Within QSGW with the vertex, GeSeS (Pmm2) is found to have a vertex-corrected QSGW band gap of 1.53 eV and a smallest direct gap in vertex-corrected quasiparticle self-consistent GW of 1.53 eV.
Within QSGW with the vertex, Mg2Ca3O2N2 (No. 166) is found to have a vertex-corrected QSGW band gap of 4.88 eV and a smallest direct gap in vertex-corrected quasiparticle self-consistent GW of 4.88 eV.